Calculations on the CuPt-ordered In0.5Ga0.5Sb(11-20) surface (11.4 Å thin film) with GGA-PBE yield an E_vac − E_CBM of 4.06 eV. With GGA-PBE, we obtain for the cubic Ru-Co-Sn compound Ru2CoSn(1 1 0) surface in Fm-3m, no. 225 (4.4 Å thin film) a work function of 4.54 eV. Calculations on a neutral Zn vacancy (site 5 of 6) in trigonal Zn6SSe3Te2 in P3m1, no. 156 (36-atom supercell, referenced to the pure elements) with GGA-PBE yield a ΔEf of 2.85 eV. With GGA-PBEsol, we obtain for the tetragonal Al-Cu compound AlCu(1 1 0) surface in P4/mmm, no. 123 (9.8 Å thin film) an average nearest-neighbour interatomic distance of 2.561 angstrom, a z_max − z_min of the slab's atomic positions of 8.155 angstrom and a smallest interatomic separation of 2.511 angstrom. Calculations on trigonal ordered ZnS0.5Se0.5 in P3m1, no. 156 with HSE06@PBE yield a computed band gap of 2.64 eV. Calculations on rhombohedral SnSi5C6 in R3, no. 146 with GGA-PBEsol yield a computed max. energy gap near EF of 2.224 eV and a computed occupied-unoccupied gap of 2.224 eV. With LDA, we obtain for tetragonal V-Mn-Fe compound V2MnFe in P4/mmm, no. 123 a magnetization M of 0.11 μ_B/atom. With GGA-PBE, we obtain for a Zr-for-Hf substitution in tetragonal hafnium tin oxide (HfSnO4) in I41/amd, no. 141 (sublattice concentration 1/4) a unit-cell parameter a of 6.836 angstrom, a cell parameter along the c axis of 6.873 angstrom, a ⟨dNN⟩ (dopant site, 8-fold coordination) of 2.257 angstrom and a relative change in volume per atom of 0.271 %. With PW91, we obtain for the tetragonal copper(II) oxide(1 0 1) surface in P42/mmc, no. 131 (12.8 Å thin film) a work function of 5.63 eV. Experiment gives CuO (C2/c) a work function of 5.34 eV (photoelectric threshold of semiconductor, surface possibly not fully clean). Calculations on the tetragonal Ti-Au-Cu compound Ti2AuCu(1 1 0) surface in P4mm, no. 99 (9.0 Å thin film) with GGA-PBE (remark: doubtful: it includes the strain energy of another functional's geometry) yield a surface energy γ of 1.62 J/m^2. Calculations on monoclinic ordered MoSe0.5Te1.5 in Pm, no. 6 with r2SCAN+rVV10 yield a density of states within about 0.4 eV of the Fermi energy of 0.322 states/eV per atom. Calculations on a neutral Nb-on-Ta antisite (3-fold site) in Ta2NbN3 in Pmc21 (24-atom cell, from the pure elements) with GGA-PBE yield a ΔEf of -0.03 eV. Calculations on the orthorhombic lead metastannate(1 1 0) surface in Cmcm, no. 63 (12.4 Å thin film) with r²SCAN yield an E_vac − E_CBM of 3.43 eV. With GGA-PBE, we obtain for the bcc iron(1 1 0) surface (4.0 Å thin film) an average nearest-neighbour interatomic distance of 2.424 angstrom, a z_max − z_min of the slab's atomic positions of 1.967 angstrom and a smallest interatomic separation of 2.424 angstrom. With PBE+D3(BJ), we obtain for a nanosheet of hexagonal ordered InSe0.5S0.5 in P63mc, no. 186 (1 layer thick) (remark: doubtful) an ionization energy of 6.30 eV. With MACE-MPA-0+D3(BJ) (machine-learned potential), we obtain for a neutral O interstitial in ferroelectric LiTaO3 in R3c (40-atom cell, from the pure elements) a ΔEf of 1.76 eV.